First-principles data

Compound	Symmetry	System	Functional	Remark	Result	experimental value
La3AlO	Pm-3m	neutral Al vacancy, 40-atom cell	AM05	-	density of states within about 0.4 eV of the Fermi level 0.779 states/eV per atom	-
SnGeSe4	-	Bi on the Sn site (Bi_{Sn}) in a sheet, 1 in every 4 substituted	EV93	-	work function 5.47 eV	-
Zn4Pt8Si3Ge	Cm, no. 8	-	r2SCAN meta-GGA	-	energy of formation -0.60 eV/atom	-
CuPdBa2P2(11-20)	P-6m2, no. 187	film 4.2 angstroms in thickness	HSE06 hybrid DFT	doubtful	work function 2.84 eV	-
V2TiHfO8(100)	Cmmm, no. 65	film 9.7 angstroms in thickness	r2SCAN+rVV10	doubtful: it includes the strain energy of another functional's geometry	surface energy 1.14 J/m2	-
Pt2Ru(001)	I4/mmm, no. 139	film 11.7 angstroms in thickness	optB88-vdW	doubtful: it includes the strain energy of another functional's geometry	surface energy 1.94 J/m2	-
MoNb4(110)	I4/m, no. 87	film 10.3 angstroms in thickness	HSE12	-	calculated band gap 0.00 eV	-
Ca3Au9Sn2	C2/m	-	OFR2	-	density of states within about 0.4 eV of the Fermi level 0.367 states/eV per atom	-
Ga3Al2P2Sb3	Cm	(010) surface, 4.1 Å film	r2SCAN meta-GGA	-	electron affinity 3.64 eV	-
ScHf5N5	P-1	As substituting for N (site 1 of 3), 1 in 15	BEEF-vdW	-	density of states within about 0.4 eV of the Fermi level 0.334 states/eV per atom	-
beta-silver gallium oxide	-	Pb on the Ga site (Pb_{Ga}), 1 in every 8 substituted	HSE06 hybrid DFT	-	calculated widest gap near the Fermi level 1.421 eV; calculated gap between filled and empty levels 0.000 eV	undoped AgGaO2 (β, cristobalite structure, Pna21): band gap 2.18 eV
Ti3ZrN2	Amm2, no. 38	-	r2SCAN meta-GGA	-	lattice constant a 3.096 Å; lattice constant b 6.999 Å; lattice constant c 7.329 Å; density 5.496 g/cm³; mean distance to the nearest neighbour 2.108 Å; shortest distance between two atoms 2.072 Å	-
Al2Mn	Cmcm, no. 63	-	DFT-LDA	not the ground state	density of states within about 0.4 eV of the Fermi level 0.513 states/eV per atom; spin polarisation near the Fermi level -36.27 %; largest spin moment on one atom 2.383 μB	-
Mo3Ta4(11-20)	R3m, no. 160	film 9.1 angstroms in thickness	r2SCAN meta-GGA	-	work function 4.68 eV	-
MoIrAl	Imma	(001) surface, 11.2 Å film	GAM	-	work function 4.89 eV	-
Bi3Sr4Ba2O2(101)	I4/mmm, no. 139	film 14.9 angstroms in thickness	SCAN+rVV10	doubtful: it includes the strain energy of another functional's geometry	surface energy 0.65 J/m2	-
Rh2O3(II)-type iron(III) oxide	-	Zn on the Fe site (Zn_{Fe}), 1 in every 16 substituted	r2SCAN meta-GGA	-	lattice constant a 7.510 Å; lattice constant b 5.076 Å; lattice constant c 5.235 Å; mean distance from the doped site to its 6 nearest neighbours 2.113 Å; change in volume per atom -0.412 %	-
Pb2SnTeSe2	Cm	-	PET-OMAD-S (machine-learned potential)	-	energy of formation -0.44 eV/atom	-
MgRhPdZn	F-43m	-	r2SCAN+SOC	-	energy of formation -0.59 eV/atom	-
LuHOSe(100)	P21/m, no. 11	film 5.1 angstroms in thickness	HSE06 hybrid DFT	-	distance between the film's outermost nuclei 3.647 Å; shortest distance between two atoms 0.968 Å	-
Au3Sb2	-	(0001) surface slab, thickness ≈ 8 Å, Pt substituted for the outermost Au	DFT (PBEsol)	-	density of states within about 0.2 eV of the Fermi level 0.536 states/eV per atom	-
Ga5P2AsSb2	Imm2, no. 44	-	r2SCAN meta-GGA	-	volume 24.0 Å³/atom	-
V3W2Mo3	Immm	-	r2SCAN meta-GGA	-	energy of formation -0.12 eV/atom	-
La2NSeF(010)	C2/m, no. 12	film 8.1 angstroms in thickness	HSE06 hybrid DFT	-	electron affinity 1.82 eV	-